Cu2MgIn2S5 (20-1) surface [Cm]
functional: r2SCAN meta-GGA
E_surf: 0.6 J m⁻²

Pd4GaGe (210) surface [Pnma]
functional: r2SCAN meta-GGA
E_surf: 1.3 J m⁻²

Cs2SeS (10-11) surface [P31m]
functional: r2SCAN meta-GGA
remark: perhaps lowered by a distortion
E_surf: 0.2 J m⁻²

Ag3InI6 (001) surface [P2_1]
functional: r2SCAN+rVV10
E_surf: 0.1 J m⁻²

Fe11Si5 (110) surface [Pm-3m]
functional: r2SCAN meta-GGA
E_surf: 1.9 J m⁻²

AgHf14ZrO32 (100) surface [P1]
functional: r2SCAN meta-GGA
E_surf: 1.5 J m⁻²

ScZr2Co (110) surface [Pnma], without spin polarization
functional: r2SCAN meta-GGA
E_surf: 1.7 J m⁻²

ZrNi4Ge2 (201) surface [P4_2/mnm], without spin polarization
functional: r2SCAN meta-GGA
E_surf: 1.9 J m⁻²

CaGa2Se4 (001) surface [Fddd]
functional: r2SCAN meta-GGA
E_surf: 0.4 J m⁻²

SmCu4Ag [F-43m], (211) surface
functional: r2SCAN meta-GGA
E_surf: 1.5 J m⁻²

Ti6ZnSb (221) surface [Pm-3]
functional: r2SCAN meta-GGA
E_surf: 1.8 J m⁻²

Ag16BiAl15Te8Se24 (1-32) surface [P1]
functional: r2SCAN meta-GGA
E_surf: 0.3 J m⁻²